Calculated properties

r2SCAN+rVV10 gives elpasolite (AlK2NaF6) a theoretical smallest valence-to-conduction band gap at the same k-point of 8.245 eV.
TM gives AlTi3N (P4/mbm, No. 127) (fixed Ti3GaN cell) a theoretical electronic band gap of 0.00 eV.
HSE06 predicts that Ba2LaTaO6 (I4/m) (remark: without LO-TO splitting) has a highest Γ-point phonon frequency of 799 cm-1.
PET-OMat-S (machine-learned potential) predicts that AgSr2 (Pnnm, No. 58) (external pressure of 1 GPa) (remark: without LO-TO splitting) has a highest Γ-point phonon frequency of 136 cm-1.
r2SCAN gives CdZn3Sb4P4 (P1, No. 1) a highest zone-center phonon frequency of the computed cell of 422.5 cm-1 and a ΔH_mix relative to CdSbP (C2) and ZnSbP (C2) of 6.520 meV per atom.
LAK predicts that Mo3AsP2 (R32, No. 155) has a DOS within ~0.4 eV of E_F of 0.396 states/eV per atom.
r2SCAN gives H4NF (P63mc, No. 186) (external pressure of 12 GPa) a theoretical electronic band gap of 6.80 eV.
rMS-RPBEl predicts that LiICl2 (P63/mmc, No. 194) has a directionally averaged hole effective mass (harmonic mean) of 1.345 m₀.
LDA gives Rh2SrSiAs (I4mm, No. 107) a volume per atom of 17.5 Å3/atom.
r2SCAN predicts that AlPtCoMn (F-43m, No. 216) has a volume per atom of 13.2 Å3/atom.
TASK predicts that Ir2CaO6 (P-31m, No. 162) has a DOS within ~0.2 eV of E_F of 0.642 states/eV per atom, a spin polarization ratio near the Fermi energy of 41.59 % and a largest on-site spin moment of 0.645 Bohr magnetons.
PET-OMat-S (machine-learned potential) gives Ga2B2N2SbAs (Cm, No. 8) a lowest optical phonon frequency at Γ (imaginary shown as negative) of 93.21 cm-1.